DFT results

DD-PBE0 gives interstitial O in amorphous InGaZnO4 of low density (4.75 g/cm³) (at a site where it rests at charge 0 as a peroxide ion, with O bonded to Ga at 1.86 Å, and O bonded to Zn at 1.97 Å, In at 2.14 Å) (remark: a learned potential made the glass; not checked against measurements, and a related check on crystals missed; a single hole may be bound too weakly; one site in one model) a transition level below conduction band (0/-1) of 1.16 eV, a transition level below conduction band (-1/-2) of 1.93 eV, a transition level above valence band (0/-1) of 2.94 eV and a transition level above valence band (-1/-2) of 2.17 eV.